DFT results

rMS-RPBEl run on Cd2ZnSeTe2 in Cmc21, (100) slab, 13.2 Å film finished: electron affinity = 3.7 eV
WC run on Zn3Ta2O8 in C2/c, Cu dopant on a Zn site (site 2 of 2), 1 in 6 (remark: doubtful: it includes the strain energy of another functional's geometry) finished: substitution energy = 2.8 eV
HSE12s run on MgNi2In4 in R-3m finished: calculated band gap = 0.0 eV
PBEsol+DMFT run on Fe5Co in P-1 finished: largest lasting moment of a d shell in the paramagnet = 2.019 μB, largest instantaneous moment of a d shell = 2.472 μB
GGA-PBEsol run on LaCuNiGe2 in P4/nmm, (100) slab, 4.2 Å film finished: density of states within about 0.2 eV of the Fermi level = 0.484 states/eV per atom
SG4 run on YScAgCu in P4mm, neutral Ag-on-Y antisite, 32-atom cell, from the pure elements (remark: doubtful: it includes the strain energy of another functional's geometry) finished: defect formation energy = 0.8 eV
r2SCAN meta-GGA run on BaSrHfZrO6 in P21, Rb dopant on a Ba site, 1 in 4 (remark: doubtful: it includes the strain energy of another functional's geometry) finished: substitution energy = 4.8 eV
DSH run on NaAlPO4F in C2/c, neutral F vacancy, 48-atom cell finished: calculated gap between filled and empty levels = 4.427 eV, net spin moment of the cell = 1 μB, largest spin moment on one atom = 0.048 μB
DFT-LDA run on CoNiCu2 in R3m, (11-20) slab, 7.4 Å film finished: work function = 4.3 eV
HSE06 hybrid DFT run on Fe2Ir in C2/m finished: density of states within about 0.2 eV of the Fermi level = 0.363 states/eV per atom, spin polarisation near the Fermi level = -24.36 %, largest spin moment on one atom = 3.310 μB
DFT-LDA run on germanium(II) sulfide, atomically thin sheet (remark: doubtful) finished: ionization energy = 6.7 eV
HSE06 hybrid DFT run on Ca2CrSbO6 in P21/c, (010) slab, 11.0 Å film finished: net moment = 0.2 μB/atom